rev-vdW-DF2 run on Zr3N (P6322) finished: density of electronic states g(E) within roughly 0.2 eV on either side of the Fermi level = 0.700 states/eV per atom
HSE06 run on rhombohedral aluminum selenide (Al2Se3) (R-3c, #167) finished: theoretical electronic band gap = 2.20 eV; vs measured: Al2Se3 (defect wurtzite, P63mc): band gap = 3.1 eV (300 K)
PBEsol run on tetragonal K3CsH4 (I4/mmm, #139), +1.6% biaxial strain in the (001) plane finished: lowest optical phonon frequency at Γ (imaginary shown as negative) = 57.76 cm^-1, average ε∞ = 2.958, long-wavelength refractive index n∞ averaged over polarisation directions = 1.720, extraordinary minus ordinary refractive index = -0.008
AM05 run on cubic AlCr (Pm-3m, #221) (remark: not the ground state; without LO-TO splitting) finished: highest phonon wavenumber at q = 0 (without LO–TO splitting) = 338 cm^-1